Simulation summary

crystal	system	functional	length of the new O-Y bond in the product [Å]
YF3(010) facet	ligand transfer F* + Sn(acac)2 → acac* + SnF(acac), which hands acac to a top Y atom (originally bonded to 8 F), 1.66 nm² cell	r2SCAN+rVV10	2.21